DFT results

transition-state theory on rev-vdW-DF2//r2SCAN+rVV10 predicts that the etch step (*O)2SiF2 + CF4(g) → (*O)SiF3 + *OCF3 (CF4 breaking the Si-O back bond; once the site has reacted with 1 HF) on SiO2(101) surface in the α-cristobalite phase with a silanol number of 4.9 OH/nm² (single silanols) (cell area 1.63 nm²) (remark: r2SCAN+rVV10 missed its lab check on barriers) has a decadic logarithm of the barrier-crossing frequency per vacant site in s⁻¹ from the gas at 1 Torr and 25 °C of -48.0, a decadic logarithm of the barrier-crossing frequency per vacant site in s⁻¹ from the gas at 1 Torr and 250 °C of -26.8, a decadic logarithm of the barrier-crossing frequency per vacant site in s⁻¹ from the gas at 1 Torr and 600 °C of -15.4, a log10 of the rate constant in s⁻¹ for reaction from the adsorbed state at 25 °C of -40.4 and a log10 of the rate constant in s⁻¹ for reaction from the adsorbed state at 250 °C of -18.4.

transition-state theory on rev-vdW-DF2//r2SCAN+rVV10 gives the ligand transfer F* + HCl → Cl* + HF, which hands Cl to a top Hf atom (originally bonded to 6 F) on amorphous HfF4 (1.39 nm² cell) (remark: r2SCAN+rVV10 missed its lab check on barriers; one site of one small amorphous model; the products lie above the transition state) a common logarithm of the reaction frequency per free site in s⁻¹ at 150 °C, gas supplied at 1 Torr of 3.2, a common logarithm of the reaction frequency per free site in s⁻¹ at 250 °C, gas supplied at 1 Torr of 3.0, a common logarithm of the reaction frequency per free site in s⁻¹ at 350 °C, gas supplied at 1 Torr of 2.9, a log10 of the rate constant (s⁻¹) from the adsorbed state at 150 °C of 9.4, a log10 of the rate constant (s⁻¹) from the adsorbed state at 250 °C of 10.0 and a log10 of the rate constant (s⁻¹) from the adsorbed state at 350 °C of 10.5.

transition-state theory on HSE06-D3(BJ)//r2SCAN+rVV10 gives the reaction CH3(g) + H* → CH4(g) (abstraction by a radical) at a surface C atom at a step's edge on H-covered 4H-SiC(0001) with bilayer steps (2.62 nm² cell) (remark: r2SCAN+rVV10 missed its lab check on barriers) a log10 of the number of barrier crossings per second per free site from the gas at 1 Torr, 1100 °C of 2.7, a log10 of the number of barrier crossings per second per free site from the gas at 1 Torr, 1350 °C of 3.0 and a log10 of the number of barrier crossings per second per free site from the gas at 1 Torr, 1600 °C of 3.2.

transition-state theory on HSE06-D3(BJ)//r2SCAN+rVV10 gives the reaction B(CH3)3(g) → B(CH3)2* + CH3* (dissociative adsorption) at two neighbouring rebonded atoms at a step's foot (bare Si and bare Si) on otherwise H-saturated Si(001)(2×1) containing rebonded SB steps (4.73 nm² supercell) (remark: r2SCAN+rVV10 missed its lab check on barriers) a log10 of the number of barrier crossings per second per free site from the gas at 1 Torr, 400 °C of 3.3, a log10 of the number of barrier crossings per second per free site from the gas at 1 Torr, 600 °C of 2.6, a log10 of the number of barrier crossings per second per free site from the gas at 1 Torr, 800 °C of 2.2, a log10 of the number of barrier crossings per second per free site from the gas at 1 Torr, 1000 °C of 1.9, a log10 of the rate constant in s⁻¹ from the adsorbed state at 400 °C of 11.1 and a log10 of the rate constant in s⁻¹ from the adsorbed state at 600 °C of 11.4.

transition-state theory on RPBE//r2SCAN+rVV10 predicts that the reaction SiCl2(g) + H* → SiHCl2* (insertion in a surface bond) at a surface Si atom on H-covered Si0.5Ge0.5(001)-2×1, strained to the lattice of Si (−2.0%) (2.36 nm² cell) (remark: not checked against measurements; one random arrangement of the alloy) has a log10 of the number of barrier crossings per second per free site from the gas at 1 Torr, 400 °C of -4.6, a log10 of the number of barrier crossings per second per free site from the gas at 1 Torr, 600 °C of -3.2, a log10 of the number of barrier crossings per second per free site from the gas at 1 Torr, 800 °C of -2.3 and a log10 of the number of barrier crossings per second per free site from the gas at 1 Torr, 1000 °C of -1.6.

transition-state theory on rev-vdW-DF2//r2SCAN+rVV10 predicts that the ligand transfer O* + SOCl2 → O-SOCl* + Cl*, which hands Cl to a top Ti atom (originally bonded to 5 O) on adsorbate-free anatase TiO2(101) (1.55 nm² supercell) (remark: not checked against measurements) has a common logarithm of the reaction frequency per free site in s⁻¹ at 150 °C, gas supplied at 1 Torr of 2.6, a common logarithm of the reaction frequency per free site in s⁻¹ at 250 °C, gas supplied at 1 Torr of 2.2, a common logarithm of the reaction frequency per free site in s⁻¹ at 350 °C, gas supplied at 1 Torr of 1.9, a log10 of the rate constant (s⁻¹) from the adsorbed state at 150 °C of 7.4, a log10 of the rate constant (s⁻¹) from the adsorbed state at 250 °C of 8.3 and a log10 of the rate constant (s⁻¹) from the adsorbed state at 350 °C of 9.0.

transition-state theory on ωB97M-V//r2SCAN+rVV10 predicts that the reaction O-AlMeCl* + H2O → O-AlCl(OH)* + CH4 (co-reactant's ligand exchange; following O-H* + AlMe2Cl → O-AlMeCl* + CH4; the grafted Al is bonded to one O and one OH of the surface) on amorphous InGaZnO4 with 6.9 OH per nm² (1.16 nm² cell) (remark: r2SCAN+rVV10 missed its lab check on barriers; a higher saddle may lie on the way; one patch of a glass that a learned potential made; other bonds change too; the barrier may be largely the molecule's release from another site) has a log10 of the number of barrier crossings per second per free site from the gas at 1 Torr, 200 °C of -2.2, a log10 of the number of barrier crossings per second per free site from the gas at 1 Torr, 300 °C of -1.4, a log10 of the number of barrier crossings per second per free site from the gas at 1 Torr, 400 °C of -0.8, a log10 of the rate constant in s⁻¹ from the adsorbed state at 100 °C of -3.8, a log10 of the rate constant in s⁻¹ from the adsorbed state at 200 °C of -0.3 and a log10 of the rate constant in s⁻¹ from the adsorbed state at 300 °C of 2.0.

transition-state theory on RPBE//r2SCAN+rVV10 predicts that the reaction SiHCl3(g) → SiCl3* + H* (dissociative adsorption) at two bonded surface atoms (bare Ge and bare Ge) on H/Ge(110) surface, H-covered everywhere but the reaction site (1.36 nm² supercell) (remark: r2SCAN+rVV10 missed its lab check on barriers) has a log10 of the number of barrier crossings per second per free site from the gas at 1 Torr, 300 °C of -10.9, a log10 of the number of barrier crossings per second per free site from the gas at 1 Torr, 400 °C of -9.1 and a log10 of the number of barrier crossings per second per free site from the gas at 1 Torr, 500 °C of -7.8.

transition-state theory on ωB97M-V//r2SCAN+rVV10 predicts that the etch step *Hf + *OH + HF(g) → *Hf-F + H2O(g) (HF turning OH into H2O) on hydroxyl-terminated monoclinic-phase HfO2(001) carrying 7.6 bridging OH groups per nm² (1.06 nm² supercell) (remark: not checked against measurements; the barrier may be largely the molecule's release from another site; the products lie above the transition state) has a common logarithm of the reaction frequency per free site in s⁻¹ at 600 °C, gas supplied at 1 Torr of 4.0, a log10 of the rate constant (s⁻¹) from the adsorbed state at 25 °C of 7.1, a log10 of the rate constant (s⁻¹) from the adsorbed state at 250 °C of 9.5 and a log10 of the rate constant (s⁻¹) from the adsorbed state at 600 °C of 10.8.

transition-state theory on HSE06-D3(BJ)//r2SCAN+rVV10 predicts that the ligand transfer F* + HI → I* + HF, which hands I to a top Zr atom (originally bonded to 5 F and 3 O) on fluorinated monoclinic ZrO2(-111) surface at a F coverage of 18.0 nm⁻² (1.33 nm² supercell) (remark: r2SCAN+rVV10 missed its lab check on barriers; a lower path may exist; the starting site has a lower form; the surface is metastable, as it has a lower form) has a common logarithm of the reaction frequency per free site in s⁻¹ at 150 °C, gas supplied at 1 Torr of -4.1, a common logarithm of the reaction frequency per free site in s⁻¹ at 250 °C, gas supplied at 1 Torr of -2.8, a common logarithm of the reaction frequency per free site in s⁻¹ at 350 °C, gas supplied at 1 Torr of -1.9, a log10 of the rate constant (s⁻¹) from the adsorbed state at 150 °C of 0.6, a log10 of the rate constant (s⁻¹) from the adsorbed state at 250 °C of 2.8 and a log10 of the rate constant (s⁻¹) from the adsorbed state at 350 °C of 4.3.

transition-state theory on r2SCAN+rVV10 predicts that the etch step (*N)2(*NH)Si(OH) + HCOOH(g) → (*N)(*NH)Si(OCHO)(OH) + *NH (HCOOH breaking the Si-N back bond (to *N)) on β-Si3N4(0001) with a mixed termination of 6.0 NH2 nm⁻² and 6.0 NH nm⁻² (cell area 1.50 nm²) (remark: this method missed its lab check on barriers; a higher saddle may lie on the way) has a decadic logarithm of the barrier-crossing frequency per vacant site in s⁻¹ from the gas at 1 Torr and 250 °C of -9.9, a decadic logarithm of the barrier-crossing frequency per vacant site in s⁻¹ from the gas at 1 Torr and 600 °C of -5.4, a log10 of the rate constant in s⁻¹ for reaction from the adsorbed state at 25 °C of -18.6, a log10 of the rate constant in s⁻¹ for reaction from the adsorbed state at 250 °C of -5.3 and a log10 of the rate constant in s⁻¹ for reaction from the adsorbed state at 600 °C of 1.7.

transition-state theory on r2SCAN+rVV10 predicts that the reaction H(g) + H* → H2(g) (abstraction by a radical) at a surface C atom on H-covered diamond(001)-2×1 (1.01 nm² cell) (remark: this method missed its lab check on barriers) has a log10 of the number of barrier crossings per second per free site from the gas at 1 Torr, 700 °C of 5.4 and a log10 of the number of barrier crossings per second per free site from the gas at 1 Torr, 900 °C of 5.4.

transition-state theory on RPBE//r2SCAN+rVV10 gives the ligand transfer F* + SiCl4 → Cl* + SiFCl3, which hands Cl to a top In atom (originally bonded to 6 F) on InF3(01-12) (1.17 nm² cell) (remark: r2SCAN+rVV10 missed its lab check on barriers) a common logarithm of the reaction frequency per free site in s⁻¹ at 150 °C, gas supplied at 1 Torr of -10.4, a common logarithm of the reaction frequency per free site in s⁻¹ at 250 °C, gas supplied at 1 Torr of -8.2 and a common logarithm of the reaction frequency per free site in s⁻¹ at 350 °C, gas supplied at 1 Torr of -6.6.

transition-state theory on RPBE//r2SCAN+rVV10 predicts that the reaction SiHCl3(g) → SiHCl2* + Cl* (dissociative adsorption; SiHCl2 goes to the As atom and Cl to the Si atom) at the two atoms of one dimer (bare Si and bare As) on otherwise H-covered Si(001)-2×1 (2.36 nm² cell) (remark: r2SCAN+rVV10 missed its lab check on barriers) has a log10 of the number of barrier crossings per second per free site from the gas at 1 Torr, 400 °C of -9.7, a log10 of the number of barrier crossings per second per free site from the gas at 1 Torr, 600 °C of -7.1, a log10 of the number of barrier crossings per second per free site from the gas at 1 Torr, 800 °C of -5.4 and a log10 of the number of barrier crossings per second per free site from the gas at 1 Torr, 1000 °C of -4.3.

transition-state theory on ωB97M-V//r2SCAN+rVV10 predicts that the reaction N-H* + AlMe2Cl → N-AlMeCl* + CH4 (first ligand exchange) on AlN(10-10), with one NH2 on each top Al and one H on each top N (0.93 nm² cell) (remark: r2SCAN+rVV10 missed its lab check on barriers) has a log10 of the number of barrier crossings per second per free site from the gas at 1 Torr, 400 °C of 1.7, a log10 of the rate constant in s⁻¹ from the adsorbed state at 100 °C of -5.4, a log10 of the rate constant in s⁻¹ from the adsorbed state at 200 °C of -1.5, a log10 of the rate constant in s⁻¹ from the adsorbed state at 300 °C of 1.0 and a log10 of the rate constant in s⁻¹ from the adsorbed state at 400 °C of 2.8.